Compound, Symmetry, System, Functional, Result, expt.
Ba2Ge2IrRu, P-4m2, 193Ir Mössbauer effect, r2SCAN+rVV10, Ir IS vs. Ir metal -0.22 mm/s, -
CuP2Sr, Cmcm, -, r²SCAN, cell volume per atom 18.7 Å³/atom, -
Ca2HfN4Sn, P2/m, -, r²SCAN, bulk modulus B 167 GPa, -
GeLa2Se, C2/c, -, r2SCAN+rVV10, Bader partial charge averaged over La sites 1.59 e; Bader partial charge averaged over Ge sites -1.80 e; Bader partial charge averaged over Se sites -1.38 e, -
CsSnAs, C2/m, -, r2SCAN+rVV10, ΔEf -0.48 eV atom⁻¹, -
Co2Mg2Sn, P4/mbm, -, r²SCAN, electron occupation of the 3d subshell per cobalt atom 8.0; EF-referenced center of mass of the occupied Co 3d partial DOS -2.35 eV; electron occupation of the 5s subshell per tin atom 1.6; EF-referenced center of mass of the occupied Sn 5s partial DOS -8.37 eV; electron occupation of the 5p subshell per tin atom 3.6; EF-referenced center of mass of the occupied Sn 5p partial DOS -3.66 eV, -
AgMg5Y4, C2/m, -, r²SCAN, second-order elastic constant C44 18.1 GPa; second-order elastic constant C55 35.8 GPa; second-order elastic constant C66 37.9 GPa; second-order elastic constant C15 13.8 GPa; second-order elastic constant C25 -8.8 GPa; second-order elastic constant C35 -4.3 GPa, -
AuBa2Se, Cmcm, -, r2SCAN+rVV10, imaginary part of the interband dielectric function at 0.5 eV 7.4; imaginary part of the interband dielectric function at 0.75 eV 6.9; imaginary part of the interband dielectric function at 1 eV 4.6; imaginary part of the interband dielectric function at 1.25 eV 4.8; imaginary part of the interband dielectric function at 1.5 eV 3.2; imaginary part of the interband dielectric function at 2 eV 2.1, -
Au2InMg8, Imm2, -, r²SCAN, In-site Vzz -4.30 ×10²¹ V/m²; ηQ(In) 0.22; In quadrupolar coupling constant CQ (absolute value) 80.3 MHz; highest nuclear quadrupole resonance frequency of indium 13.3 MHz, -
HK3Te, Pm-3m, -, r2SCAN+rVV10 shifted to the HSE06 gap, "energy at which direct absorption first reaches 10 per micrometre 4.19 eV; linear absorption coefficient (direct transitions, 589 nm) 0.00 per μm; photovoltaic efficiency limit of a 0.5 μm film from direct optical transitions 0.0 %", -
C7H11NO3S, Cc, -, r2SCAN+rVV10, bulk modulus B 15 GPa, -
Cu3La2Pt, Fmmm, -, r²SCAN, modulus of elasticity in shear 14.0 GPa; modulus of elasticity 39.7 GPa; ν 0.42; density ρ 8.71 g/cm3; incompressibility K 80.8 GPa; universal elastic anisotropy index 1.6, -
IrMnRuSn, F-43m, -, r²SCAN, ⟨V_Bader⟩(Mn) 10.2 Å^3; ⟨V_Bader⟩(Ru) 16.9 Å^3; ⟨V_Bader⟩(Ir) 19.8 Å^3; ⟨V_Bader⟩(Sn) 14.2 Å^3, -
strontium selenide, R3m, -, HSE06, calculated energy gap 3.18 eV, "SrSe (NaCl type, Fm-3m): optical gap 3.73 eV (300 K, absorption edge)"
α-silver neptunyl(V) selenite, -, -, r²SCAN, shortest Se–O distance 1.70 Å; shortest Np–O distance 1.85 Å; shortest Ag–O distance 2.31 Å, -
Pd7ZnP2Te2, I4/mmm, -, r²SCAN, shortest Pd–P distance 2.31 Å; shortest Pd–Te distance 2.73 Å; shortest Pd–Zn distance 2.77 Å, -
Ba2FeO9V2, P21/m, -, r2SCAN+U, "electron density-of-states effective mass 6.9 mₑ; NC (300 K) 4.6e+20 cm⁻³; spacing of the two lowest conduction bands in the spin channel of the CBM 0.02 eV; energy separation to the opposite-spin conduction band minimum 1.03 eV; valence-band hole effective mass 4.4 mₑ; m*_DOS,h 3.6 mₑ", -
Nb2W, Fmmm, -, r²SCAN, real part of the dielectric function at 633 nm -3.3; imaginary part of the dielectric function at 633 nm 24, -
Ga4La2SnZn3, P-4m2, -, r²SCAN, lightness in the CIE L*a*b* color space 82; colour parameter a* 2; yellowness (b*) -1; CIELAB chroma 2, -
C18H18O2, P-1, -, r2SCAN+rVV10, energy above the hull (EAH) 152 meV atom⁻¹; cohesive energy of the solid 5.04 eV atom⁻¹; density ρ 1.35 g/cm3, -
Au2Cu2Ti, C2/m, -, r²SCAN, Bader partial charge averaged over Ti sites 1.52 e; Bader partial charge averaged over Cu sites 0.00 e; Bader partial charge averaged over Au sites -0.77 e, -
Ca3Ga2Zn4, C2/m, -, r²SCAN, bulk modulus B 48 GPa, -
Sr2LuSbO6, R-3, -, r²SCAN, Bader partial charge averaged over Sr sites 1.63 e; Bader partial charge averaged over Lu sites 2.19 e; Bader partial charge averaged over Sb sites 3.07 e; Bader partial charge averaged over O sites -1.42 e, -
F6Fe2Sr, C2/m, -, r2SCAN+U, spin splitting between the valence band edges 1.80 eV; energy of the other spin channel's band edge above the conduction band minimum 0.38 eV, -